Calculations on Cu3CoNi2P3 in Amm2, orthorhombic with MS2 yield a density of states at the Fermi energy of 0.507 states/eV per atom.
With PBEsol, we obtain for ZrTaC2 in R-3m, rhombohedral a density of states at the Fermi energy of 0.290 states/eV per atom and a mean Fermi velocity ⟨vF⟩ of 7.741 10⁵ m/s.
Calculations on face-centered cubic gold with r2SCAN yield a density of states at the Fermi energy of 0.274 states/eV per atom and a mean Fermi velocity ⟨vF⟩ of 14.26 10⁵ m/s.
With PBE, we obtain for CdCu3O4 in Pm, monoclinic a density of states at the Fermi energy of 0.661 states/eV per atom.